Computed values

r2SCAN+rVV10 gives BaC2O4·2H2O (P21/c) an isochoric specific heat at 298 K of 0.666 J/(g K).
r2SCAN+rVV10 gives ordered Mg0.25Hg0.75S (P-43m) an isochoric specific heat at 298 K of 0.244 J/(g K).